r²SCAN predicts that Cu4PbSrO4 (space group I-4m2, no. 119) (remark: doubtful: the cell and its end members may not have kept one structure) has an energy of mixing from SrCu2O2 and PbCu2O2 in the I41/amd structure of -9.830 meV/atom.